Calculations on Nb2PtAl3 [P63/mmc] (on the lattice of Nb2NiAl3) with DFT (r2SCAN) yield a mean nearest-neighbour (NN) spacing of 2.573 angstrom and an average Pt-site bond length (6 nearest neighbors) of 2.475 angstrom.
With DFT-PBEsol, we obtain for K3Ag3Bi2 [R-3m] a volume per atom of 31 Å³/atom.
Calculations on corundum-type V2O3 (under biaxial strain of -2.4% in the (10-10) plane) with PBEsol+DMFT yield a largest long-lived d-shell local moment in the paramagnetic state of 1.581 μB, a max. d-shell μ_inst of 2.041 μB and a quasi-particle mass in units of the bare band mass of 4.666.
With OFR2, we obtain for Pt5Cd [P4/mmm] a N(E) within ~0.2 eV of E_F of 1.264 states/eV per atom.
Calculations on Na3TaS2Se2 [Fmm2] with hybrid DFT (HSE06) yield a formation enthalpy of -1.2 eV atom⁻¹.
With DFT (r2SCAN), we obtain for Ca2Cu2PAs [P-6m2] an a-axis lattice constant of 4.087 angstrom, a cell length c of 7.918 angstrom, a crystallographic density D_x of 4.540 g/cm3 and a mean nearest-neighbour (NN) spacing of 2.593 angstrom.
With HSEsol, we obtain for Zr2InN [R3m] a calculated bandgap energy of 0.0 eV.
Calculations on MgIn2Se4 [P-42m] with revPBE0 yield a calculated min. direct gap of 2.751 eV.
With MACE-MPA-0 (machine-learned potential), we obtain for Mg5Au [P4/mmm] a bulk modulus B_0 of 41 GPa.
With DFT-PBEsol, we obtain for Sc3S4 [I4/mmm] (biaxially strained by +1.6% in the (100) plane, cell otherwise fixed) a λ_e-ph of 0.268 and an electron mean free path at 300 K of 8.902 nm.
Calculations on WNi2Pd2 [Cm] with DFT (r2SCAN) yield a crystallographic density D_x of 12.96 g/cm3, a mean nearest-neighbour (NN) spacing of 2.567 angstrom, an a-axis lattice constant of 8.465 angstrom, a b of 3.660 angstrom, a cell length c of 5.941 angstrom and a conventional unit cell angle β of 134.3 °.
With PET-OMAD-S+D3(BJ) (machine-learned potential), we obtain for InAl2Te3 [C2/m] a G_VRH of 16.45 GPa, a Hill Young's modulus E_H of 41.81 GPa, a max. Γ phonon freq. (computed cell) of 411.0 cm-1 and a Poisson's ratio (Voigt–Reuss–Hill average) of 0.271.
Calculations on LaAgGa2Al [I-4m2] with DFT-PBEsol yield a lowest optical-branch frequency at the BZ center (negative for an imaginary mode) of 67.31 cm-1.
With PET-OMat-S (machine-learned potential), we obtain for Ti2Au2Cu2InAl [P-4m2] a C44 of 65.82 GPa, a Poisson's ratio (Voigt–Reuss–Hill average) of 0.382, a polycrystalline longitudinal sound velocity of 4.148 km s⁻¹, a v_t (polycrystal) of 1.813 km s⁻¹ and a θ_D from elastic constants of 241.1 K.
Calculations on YZr2 [R-3m] with rSCAN yield a formation enthalpy of 0.1 eV atom⁻¹.
With DFT (r2SCAN), we obtain for CsRbMg2Bi2 [P4mm] a lowest optical-branch frequency at the BZ center (negative for an imaginary mode) of 49.51 cm-1.
Calculations on Hf4ZnC2S [P-6m2] with vdW-DF2 (remark: doubtful: it includes the strain energy of another functional's geometry) yield a formation enthalpy of -0.9 eV atom⁻¹.
Calculations on Rb2ScInIBr5 [P1] with DFT-PBEsol yield a mean high-frequency relative permittivity of 4.124 and an isotropically averaged refractive index n(λ → ∞) of 2.031.
With BEEF-vdW, we obtain for Ga5P3Sb2 [I-4m2] a volume per atom of 25 Å³/atom.
Calculations on Ta3Pd [Pm-3n] with PBEsol+DMFT yield a largest long-lived d-shell local moment in the paramagnetic state of 0.010 μB, a max. d-shell μ_inst of 0.893 μB and a quasi-particle mass in units of the bare band mass of 1.007.
With DFT (r2SCAN), we obtain for Si7C [Amm2] (under biaxial strain of -3% in the (010) plane) a volume per atom of 17 Å³/atom.
With DFT (r2SCAN), we obtain for Sn2Pb2SSe2Te [Pmm2] a max. Γ phonon freq. (computed cell) of 203.4 cm-1.
Calculations on Cu2CaGeS2Te2 [Fmm2] with DFT-PBEsol yield a formation enthalpy of -0.6 eV atom⁻¹.
With hybrid DFT (HSE06), we obtain for Y2CoNiSe6 [R-3] a volume per atom of 20 Å³/atom.